| Compound | Case | Functional | Bader net atomic charge on the reacting V atom, transition state [e] | Bader net atomic charge on the reacting Cl atom, transition state [e] |
|---|---|---|---|---|
| α-cristobalite SiO2(101) with 4.9 single silanols per nm² | reaction O-VCl3* + H2O → O-VCl2(OH)* + HCl (co-reactant's ligand exchange; following O-H* + VCl4 → O-VCl3* + HCl; the grafted V is bonded to one O and one OH of the surface), 1.63 nm² cell | r²SCAN+rVV10 | 2.02 | -0.49 |